Calculated properties

Zr₃MnO (Cmcm, No. 63)
functional: PET-MAD-S 1.6 (machine-learned potential)
remark: without LO-TO splitting
highest Γ-point phonon frequency: 415 cm-1